{"compound": "orthorhombic Pb2ZrTiO6", "space_group": "#38", "method": "RPBE", "remark": "doubtful: it includes the strain energy of another functional's geometry", "ΔHf [eV/atom]": -2.19}
{"compound": "rhombohedral InAlB2P4", "space_group": "#160", "method": "LDA", "remark": "doubtful: it includes the strain energy of another functional's geometry", "ΔHf [eV/atom]": -0.06}
{"compound": "CsCl-type CaPd", "space_group": "Pm-3m", "method": "RPBE", "ΔHf [eV/atom]": -0.65}
{"compound": "trigonal ordered Sn0.5Ge0.5", "space_group": "#164", "method": "PBEsol", "ΔHf [eV/atom]": 0.12}
{"compound": "orthorhombic MgPtVO4", "space_group": "#74", "method": "PBE+U", "ΔHf [eV/atom]": -1.94}
{"compound": "orthorhombic Ag2TeO3", "space_group": "#28", "method": "MACE-MPA-0 (machine-learned potential)", "remark": "doubtful: it includes the strain energy of another functional's geometry", "ΔHf [eV/atom]": -0.64}
{"compound": "cubic NbC", "space_group": "#216", "lab value": "NbC (Fm-3m): formation enthalpy -138 kJ/mol (298 K)", "method": "PET-OMAD-S (machine-learned potential)", "ΔHf [eV/atom]": 0.04}
{"compound": "NbPCl", "space_group": "P3m1", "method": "optB88-vdW", "ΔHf [eV/atom]": -0.73}